Computed values

Crystal	Symmetry	Case	Method	Remark	ΔE<sub>sub</sub> [eV]
Sr<sub>3</sub>SiO<sub>5</sub> (strontium oxyorthosilicate)	P4/ncc	silver at the strontium position (AgSr) (6-fold site), 1 in 12	r2SCAN+D4	-	6.58
tin telluride (Sn<sub>3</sub>Te<sub>4</sub>)	R-3m	bismuth at the tin position (BiSn) (site 2 of 2), 1 in 12	PET-OMAD-S (machine-learned potential)	doubtful: it includes the strain energy of another functional's geometry	-0.02
AlB2-type ytterbium diboride	-	carbon at the boron position (CB), 1 in 36	r2SCAN	doubtful	0.24
ordered Hf<sub>2</sub>Ge<sub>0.5</sub>Si<sub>0.5</sub>	P4/mcc	titanium at the hafnium position (TiHf), 1 in 16	optPBE-vdW	doubtful: it includes the strain energy of another functional's geometry	0.26
CdCu<sub>2</sub>GeSTe<sub>3</sub>	Cm	iodine at the tellurium position (ITe) (site 1 of 2), 1 in 12	r2SCAN+SOC	doubtful: it includes the strain energy of another functional's geometry	0.45
intermetallic CaNiGa<sub>6</sub>	P4/mmm	zinc at the gallium position (ZnGa) (5-fold site), 1 in 24	PBEsol	-	0.07
magnesium gallium aluminum oxide (MgGaAlO<sub>4</sub>)	C2/m	tin at the gallium position (SnGa), 1 in 6	HSE06	-	4.08
antiperovskite ZnNi<sub>3</sub>N	-	oxygen at the nitrogen position (ON), 1 in 8	revTPSS	doubtful: it includes the strain energy of another functional's geometry	-0.60
bismuth arsenide (Bi<sub>4</sub>As<sub>3</sub>)	R-3m	magnesium at the bismuth position (MgBi) (3-fold site), 1 in 16	MACE-MPA-0 (machine-learned potential)	-	-0.72
tin molybdenum selenide (SnMoSe<sub>4</sub>)	-	tellurium at the selenium position (TeSe) (next to 2 Mo and 1 Sn) in a sheet, 1 in 24	r2SCAN+SOC	doubtful: it includes the strain energy of another functional's geometry	0.45
cupric molybdate-III	-	aluminum at the copper position (AlCu), 1 in 4	BEEF-vdW	not the ground state; doubtful: it includes the strain energy of another functional's geometry	-6.15
inverse spinel magnesium indate	Imma	copper at the magnesium position (CuMg), 1 in 4	r2SCAN-L	doubtful: it includes the strain energy of another functional's geometry	5.07
ε-titanium(II) oxide	-	tantalum at the titanium position (TaTi) (6-fold site), 1 in 18	HSE06	doubtful: it includes the strain energy of another functional's geometry	2.47
Cu2ZnGeTe4	I-4	Ga substituting for Zn, 1 in 4	PBEsol	-	0.36
lanthanum platinum germanide (La<sub>2</sub>PtGe<sub>3</sub>)	Pmm2	calcium at the lanthanum position (CaLa) (next to 8 Ge and 4 Pt), 1 in 8	PBEsol	-	0.76
intermetallic Y<sub>5</sub>NiPb<sub>3</sub>	P6<sub>3</sub>/mcm	silver at the nickel position (AgNi), 1 in 4	MACE-MPA-0 (machine-learned potential)	-	0.18